First-principles data

Q: What does r²SCAN give for Mo5Si2 (Pmm2)?
A: The density is 8.78 g/cm³, the energy above competing phases is 42 meV/atom, the cohesive energy is 5.66 eV/atom and the states at Fermi level is 0.47 per eV per atom.

Q: What does r²SCAN give for the (21-30) facet of Al3Ca2Mn (P63/mmc, #194)?
A: The work function is 3.4 eV.

Q: What does r2SCAN+rVV10 give for F4Ga2Te (Cmcm, #63)?
A: The volume is 19 Å³ per atom.

Q: What does r2SCAN+rVV10 give for Mg3NiSb (P-3m1, #164)?
A: The net moment is 0.0 μB per atom.

Task: estimate the r²SCAN result for the (10-14) facet of Co2Fe4O9 (P-3c1, #165).
Answer: surface energy 1.4 J/m²

Q: What does r²SCAN give for Hf2Ir6B (Fm-3m)?
A: The volume is 14 Å³ per atom.

Q: What does PBEsol give for Mg5Nb3O12 (R3c, #161)?
A: The calculated band gap is 0.0 eV.

Task: estimate the r2SCAN+rVV10 result for As4Fe3Zn3 (Pmmn, #59).
Answer: energy of formation -0.1 eV per atom

Q: What does PBEsol+DMFT at 600 K with a fixed double counting give for Ni8Pt3Zn (P4/mmm, #123) (double counting: fixed, kelvin: 600)?
A: The magnetic ions' share of the states at the poorer edge of the gap by DMFT, taken as 0 if there is no gap or a wide band sets it is 0.00 %.

Q: What does r²SCAN give for the (310) surface of BeThN2 (I-42d) (remark: perhaps lowered by a distortion)?
A: The surface energy is 0.3 J/m².

Task: estimate the r2SCAN+U result for Mn2SiO4 (dimanganese silicate) (I-42d, #122).
Answer: density 3.88 g/cm³ and energy above competing phases 13 meV/atom
Experimentally, Mn2SiO4 (tephroite, Pnma) has a density of 4.1 g/cm³.

Task: estimate the r²SCAN result for the (111) facet of FeIr2Ni (I-4m2, #119).
Answer: work function 4.9 eV

Q: What does r2SCAN+U give for Mn3O4Sr (P63mc, #186)?
A: The magnetisation with spins free to turn is 0.00 T and the net moment per magnetic atom with spins free to turn is 0.00 μB.

Task: estimate the r²SCAN result for IrMn4N8Si3 (P-4, #81).
Answer: density 5.80 g/cm³, cohesive energy 5.20 eV/atom and states at Fermi level 0.028 per eV per atom

Task: estimate the r²SCAN result for YNiHfN3 (C2/m).
Answer: volume 11 Å³ per atom

Task: estimate the r²SCAN result for CuF2LiNaO (P-1, #2).
Answer: volume 10 Å³ per atom